Computed values

formula	symmetry	system	functional	remark	result
amorphous InGaZnO4 quenched at 3 K/ps	-	Zn atom (bonded to 4 O and 1 H; to 4 O without the defect; 2.01 Å from the defect) at interstitial H (charge -1; as H on metal; nearest metals Ga at 1.6 Å, Zn at 2.0 Å, Zn at 2.4 Å, Ga at 3.1 Å and Zn at 3.1 Å)	r2SCAN	not checked against measurements; a learned potential made the glass; usually not the lowest form at this charge; without the cell's charged background, about 0.2 eV higher per unit of positive charge; with the core hole its sign may differ	Zn 1s binding energy shift in the initial-state approximation, relative to the Zn mean in the pristine film 0.17 eV; initial-state contribution to the Zn 1s binding energy shift, referenced to the same atom with no defect present 0.06 eV
Si3N4	P63/m	β-Si3N4-type structure, in compression along [2-1-10], other stresses relaxed	r2SCAN	-	d(Si–N) of the most stretched bond at compressive strain ε_c = 0% 1.735 Å; d(Si–N) of the most stretched bond at compressive strain ε_c = 0.8% 1.736 Å; d(Si–N) of the most stretched bond at compressive strain ε_c = 2% 1.738 Å; d(Si–N) of the most stretched bond at compressive strain ε_c = 4% 1.741 Å; d(Si–N) of the most stretched bond at compressive strain ε_c = 6% 1.745 Å; d(Si–N) of the most stretched bond at compressive strain ε_c = 8% 1.749 Å